- Fe8Al2Si (space group No. 12), AFM, alternating (010) planes: DFT-r2SCAN density of states within about 0.4 eV of the Fermi level 0.839 states/eV per atom, largest spin moment on one atom 2.212 μB
- HfZrTi2Si8 (space group No. 6): DFT-r2SCAN density of states within about 0.4 eV of the Fermi level 0.264 states/eV per atom
- NiSiP2 (space group No. 46): DFT-PBEsol density of states within about 0.4 eV of the Fermi level 0.473 states/eV per atom, energy relative to the P-4m2 order 37.38 meV/atom
- Ti3Au3Zn3Al2Ga (space group P-1): DFT-r2SCAN density of states within about 0.4 eV of the Fermi level 0.550 states/eV per atom
- elemental silicon (space group No. 63): rev-vdW-DF2 (remark: doubtful) density of states within about 0.4 eV of the Fermi level 0.395 states/eV per atom
- Sc8BiSbTe6 (space group No. 42), +2% axial strain along [010] at fixed cross-section: DFT-PBEsol density of states within about 0.4 eV of the Fermi level 0.702 states/eV per atom, energy relative to the unstrained cell 3.500 meV/atom, uniaxial stress, positive in tension 2.100 GPa
- MgCo2AsP (space group No. 42), Fmm2 atomic arrangement: DFT-PBEsol density of states within about 0.4 eV of the Fermi level 0.573 states/eV per atom, spin polarisation near the Fermi level 2.06 %, largest spin moment on one atom 0.398 μB
- NbMoO5 (space group No. 51): DFT-PBEsol density of states within about 0.4 eV of the Fermi level 0.274 states/eV per atom
- W5Te8 (space group C2/m): r2SCAN+rVV10 density of states within about 0.4 eV of the Fermi level 0.524 states/eV per atom
- V3Mo4 (space group No. 148): DFT-r2SCAN density of states within about 0.4 eV of the Fermi level 0.709 states/eV per atom
- platinum monosilicide (space group No. 62), with the lattice vectors of PuSi: DFT-r2SCAN density of states within about 0.4 eV of the Fermi level 0.443 states/eV per atom
- Ag2CoAu9 (space group No. 12): DFT-PBEsol density of states within about 0.4 eV of the Fermi level 0.534 states/eV per atom, spin polarisation near the Fermi level -46.55 %, largest spin moment on one atom 1.835 μB
- ReFe6Ge6 (space group P6/mmm): SOGGA density of states within about 0.4 eV of the Fermi level 0.882 states/eV per atom, spin polarisation near the Fermi level -27.38 %, largest spin moment on one atom 1.981 μB
- Zr4Fe7Ge6 (space group No. 229), (001)-plane biaxial strain: +4.5%: DFT-r2SCAN density of states within about 0.4 eV of the Fermi level 0.696 states/eV per atom, spin polarisation near the Fermi level -36.69 %, largest spin moment on one atom 2.745 μB, energy relative to the unstrained cell 26.57 meV/atom, mean in-plane stress, positive in tension 6.392 GPa
- Ti3Ag3Au (space group Cmcm), Cmcm order with 44% unlike pairs: DFT-PBEsol density of states within about 0.4 eV of the Fermi level 0.636 states/eV per atom, spin polarisation near the Fermi level 7.69 %, largest spin moment on one atom 0.439 μB, energy relative to the Cmcm order with 56% unlike pairs -5.125 meV/atom
- Mn2Ga3 (space group No. 83), spin-restricted: DFT-PBEsol density of states within about 0.4 eV of the Fermi level 1.141 states/eV per atom, energy relative to the ferromagnetic start 323.0 meV per Mn atom